HSE06 predicts that ScMg$_{15}$ in P$\bar{6}$m2, #187 has a DOS within ~0.4 eV of E$_{F}$ of 0.402 states/eV per atom.
OFR2 predicts that a neutral Al vacancy (6-fold site) in Ir2Al3 in P-3m1 (45-atom cell) has a DOS within ~0.4 eV of E$_{F}$ of 0.481 states/eV per atom.
r2SCAN predicts that a Pd dopant on a Ni site (next to 4 Co and 8 Ni) in CuNi$_{6}$Co in P4/mmm, #123 (1 out of 24) has a DOS within ~0.4 eV of E$_{F}$ of 1.004 states/eV per atom, a degree of spin polarisation around E$_{F}$ of -70.84 %, a total magnetization of the cell of 23.47 μB and a highest spin moment of any atom of 2.099 μB.
LDA predicts that a neutral vacant Al site in AlWTa$_{2}$ in P4/mmm, #123 (32-atom supercell) has a DOS within ~0.4 eV of E$_{F}$ of 0.646 states/eV per atom.
TPSS predicts that a neutral vacant Ti site in Al$_{5}$Ti$_{2}$ in I4/mmm, #139 (35-atom supercell) has a DOS within ~0.4 eV of E$_{F}$ of 0.662 states/eV per atom.
OFR2 gives a neutral Bi self-interstitial in Bi$_{2}$Sn$_{6}$Pd in P31m, #157 (27-atom supercell) a DOS within ~0.4 eV of E$_{F}$ of 0.474 states/eV per atom.
r2SCAN gives neutral antisite Sb on the Al sublattice in AlZr$_{5}$Sb$_{3}$ in P6$_{3}$/mcm, #193 (36-atom supercell) a DOS within ~0.4 eV of E$_{F}$ of 0.442 states/eV per atom.
r²SCAN+D3(BJ) gives Ir$_{2}$O$_{2}$F$_{3}$ in C2/c, #15 a DOS within ~0.4 eV of E$_{F}$ of 0.409 states/eV per atom.
PBEsol gives Mg3Au2InGe3 in Cm a DOS within ~0.4 eV of E$_{F}$ of 0.322 states/eV per atom.
r²SCAN+D3(BJ)+SOC predicts that neutral antisite In on the Ag sublattice (site 3 of 4) in In$_{2}$ZnAg$_{9}$ in P4/mmm, #123 (24-atom supercell) has a DOS within ~0.4 eV of E$_{F}$ of 0.264 states/eV per atom.
revTPSS predicts that an Au substitutional in hexagonal close-packed Al (1 out of 36) (remark: doubtful) has a DOS within ~0.4 eV of E$_{F}$ of 0.378 states/eV per atom.
r²SCAN-L gives a Sn dopant on a vanadium site in TaWVC$_{3}$ in P3m1, #156 (1 out of 4) a DOS within ~0.4 eV of E$_{F}$ of 0.465 states/eV per atom.
r2SCAN gives Hf substituting for Ti in TiNb2Al2 in P4/mbm (1 in 6) a DOS within ~0.4 eV of E$_{F}$ of 0.704 states/eV per atom.
r²SCAN-L predicts that A15 IrTi$_{3}$ has a DOS within ~0.4 eV of E$_{F}$ of 1.340 states/eV per atom.
mBEEF gives a Ga dopant on a Si site (site 5 of 6) in SnSi$_{6}$C$_{2}$Ge$_{5}$ in R3m, #160 (1 out of 18) a DOS within ~0.4 eV of E$_{F}$ of 0.085 states/eV per atom.
PBEsol predicts that an Y dopant on a Lu site in CuLuSi in P6$_{3}$/mmc, #194 (1 out of 8) has a DOS within ~0.4 eV of E$_{F}$ of 0.398 states/eV per atom.
PBEsol predicts that neutral antisite Mg on the In sublattice in InMg$_{3}$ in P6$_{3}$/mmc, #194 (24-atom supercell) has a DOS within ~0.4 eV of E$_{F}$ of 0.423 states/eV per atom.
LDA gives an Al dopant on a B site (site 1 of 3) in YB$_{4}$ in P4/mbm, #127 (1 out of 32) a DOS within ~0.4 eV of E$_{F}$ of 0.129 states/eV per atom.
r²SCAN+rVV10 predicts that Ni$_{2}$Sc$_{2}$Si in Immm, #71 has a DOS within ~0.4 eV of E$_{F}$ of 0.693 states/eV per atom.
LDA predicts that a Ga dopant on a Mn site in MnCuYTe$_{3}$ in Cmcm, #63 (1 out of 6) has a DOS within ~0.4 eV of E$_{F}$ of 0.253 states/eV per atom, a degree of spin polarisation around E$_{F}$ of 34.31 %, a total magnetization of the cell of 23.88 μB and a highest spin moment of any atom of 4.469 μB.
r2SCAN gives Ag$_{5}$NiIr in Cm, #8 a DOS within ~0.4 eV of E$_{F}$ of 0.749 states/eV per atom.
vdW-DF-cx gives a Ru dopant on a Fe site in FeNbSe$_{2}$ in P2$_{1}$/c, #14 (1 out of 8) a DOS within ~0.4 eV of E$_{F}$ of 0.571 states/eV per atom, a degree of spin polarisation around E$_{F}$ of -16.33 %, a total magnetization of the cell of 13.4 μB and a highest spin moment of any atom of 2.361 μB.
HSE03 gives a neutral vacant Zr site (site 4 of 5) in Al$_{3}$Zr$_{12}$Sc in P4/mmm, #123 (32-atom supercell) a DOS within ~0.4 eV of E$_{F}$ of 0.885 states/eV per atom.
HSE06 predicts that a neutral vacant Y site in ScYAsSe in R3m, #160 (52-atom supercell) has a DOS within ~0.4 eV of E$_{F}$ of 0.356 states/eV per atom.
optB86b-vdW predicts that AgPd$_{2}$Se$_{4}$ in Fd$\bar{3}$m, #227 has a DOS within ~0.4 eV of E$_{F}$ of 0.511 states/eV per atom.
PBEsol predicts that a S dopant on a N site in In$_{3}$NAsSb in Imm2, #44 (1 out of 5) (remark: doubtful: it relaxed to a cell whose proportions differ from the given one's by over 8%) has a DOS within ~0.4 eV of E$_{F}$ of 0.169 states/eV per atom.
LDA predicts that Zr3PtPd2Zn3 in P31m has a DOS within ~0.4 eV of E$_{F}$ of 0.732 states/eV per atom.
r²SCAN+D3(BJ) gives WNbS$_{3}$Se in P1, #1 a DOS within ~0.4 eV of E$_{F}$ of 0.410 states/eV per atom.
r2SCAN gives LaMg$_{2}$Si$_{2}$ in P4/mmm, #123 a DOS within ~0.4 eV of E$_{F}$ of 0.318 states/eV per atom.
r²SCAN+SOC gives a Nb dopant on a Hf site in Zn$_{3}$Hf$_{3}$N in Fd$\bar{3}$m, #227 (1 out of 12) a DOS within ~0.4 eV of E$_{F}$ of 0.536 states/eV per atom.
r2SCAN predicts that a neutral Y self-interstitial in Al$_{2}$GaY in P4/mmm, #123 (32-atom supercell) has a DOS within ~0.4 eV of E$_{F}$ of 0.395 states/eV per atom.
r²SCAN+rVV10+SOC predicts that a Ga dopant on a Ge site in W$_{4}$TaGe$_{2}$Si$_{8}$ in I4/mmm, #139 (12.5% Ga-doped) has a DOS within ~0.4 eV of E$_{F}$ of 0.166 states/eV per atom.